DFT results

CHCCCHCCHO/Ir(100) | optB88-vdW//rev-vdW-DF2 (remark: the same calculation in rev-vdW-DF2 missed its lab check) | formation energy relative to CH4(g), H2O(g) and H2(g): 5.93 eV
interstitial N2 molecule in amorphous In-Ga-Zn oxide (In:Ga:Zn = 3:1:1) | DFT (r2SCAN) (remark: a learned potential made the glass; not checked against measurements; a lower hop is often missed; one hop doesn't show how mobile it is) | σ of the lowest single-hop migration energy Em of N2 over void-adjacent sites (q = 0): 0.68 eV
Nb on Ti's site in amorphous Ru50Ti50, mean over sites | PBEsol on r2SCAN geometries (remark: not checked against measurements; a learned potential made the glass; only 1 site gave a value; sites were chosen for an easy hop of the host's atom) | impurity–vacancy binding energy with a neighboring V_Ti (positive values mean attraction): -0.05 eV | barrier to jump into a neighbouring Ti vacancy: 1.07 eV
In2O3 (amorphous), O atom (bonded to 3 In; 2.53 Å from the defect) at an O vacancy (charge +2; the missing O was bonded to 4 In; nearest metals In at 2.5 Å, In at 2.5 Å, In at 2.5 Å, In at 2.7 Å and In at 3.5 Å) | DFT (r2SCAN) (remark: not checked against measurements; a learned potential made the glass; without the cell's charged background, about 0.2 eV higher per unit of positive charge; with the core hole its sign may differ) | O 1s binding energy shift in the initial-state approximation, relative to the O mean in the pristine film: 0.01 eV | initial-state O 1s core-level binding energy shift relative to the same atom in the defect-free structure: 0.47 eV